When the reactant complex of the gas-phase oxidative addition WCp2 + N2H4 → W(NH2)2Cp2 (triplet) is calculated with r²SCAN-D4//ωB97X-D3(BJ) (remark: not checked against measurements; strong spin-orbit coupling is left out), the 298 K enthalpy referenced to the isolated reactants is -16.1 kJ/mol.
We ran PW6B95-D3(BJ)//ωB97X-D3(BJ) on the reactant complex of the gas-phase protolysis Ni(Me-amd)2 + N2H4 → Ni(Me-amd)(NH2NH) + HMe-amd (singlet; HMe-amd: N,N'-dimethylacetamidine, Me-amd: N,N'-dimethylacetamidinate) (remark: not checked against measurements) and found that its 298 K enthalpy referenced to the isolated reactants is -29.5 kJ/mol.
When the reactant-side complex (gas-phase protolysis, In(CH₃)₃ + PH₃ → In(CH₃)₂(PH₂) + CH₄) (singlet spin state) is calculated with ωB97M-V//ωB97X-D3(BJ) (remark: not checked against measurements), the 298 K enthalpy referenced to the isolated reactants is -26.5 kJ/mol.
We ran PBE0-D3(BJ)//ωB97X-D3(BJ) on the product complex of the gas-phase reaction Ru(C2H5)Cp(CO)2 + Si(OH)3(Si(OH)3) → Ru(Si(OH)3)(C2H5)(CO)2 + Si(OH)3(cyclo[CHCHCHCHCH]) (singlet; second reactant: a molecular model of an oxygen vacancy, which is an Si-Si bond; surface modeled: silica) (remark: not checked against measurements) and found that its 298 K enthalpy referenced to the isolated reactants is -27.2 kJ/mol.
When the reactant complex of the gas-phase protolysis MoCp2Cl2 + CH3OH → Mo(CH3O)CpCl2 + CpH (singlet spin state) is calculated with r²SCAN-D4//ωB97X-D3(BJ) (remark: not checked against measurements), the 298 K enthalpy referenced to the isolated reactants is -40.3 kJ/mol.
We ran ωB97M-V//ωB97X-D3(BJ) on the reactant-side complex (gas-phase protolysis, WO(NH₂)₃Cl + NH₃ → WO(NH₂)₄ + HCl) (singlet spin state) (remark: not checked against measurements) and found that its 298 K enthalpy referenced to the isolated reactants is -30.4 kJ/mol.
We ran PBE0-D3(BJ)//ωB97X-D3(BJ) on an intermediate of the gas-phase addition Nb((CH3)3CN)(N(CH3)2)3 + BH3 → NbH(BH2NC(CH3)3)(N(CH3)2)3 (2S+1 = 1, both reactant-side and product-side bonds present) (remark: not checked against measurements) and found that its 298 K enthalpy referenced to the isolated reactants is -173.4 kJ/mol.
We ran r²SCAN-D4//ωB97X-D3(BJ) on the reactant complex of the gas-phase reaction MoO2(acac)2 + SiH3NHSiH3 → MoO2(N(SiH3)2)(acac) + Hacac (singlet; second reactant: a molecular model of an imide bridge; surface modeled: silicon nitride; Hacac: acetylacetone (enol), acac: acetylacetonate) (remark: not checked against measurements) and found that its 298 K enthalpy referenced to the isolated reactants is -35.1 kJ/mol.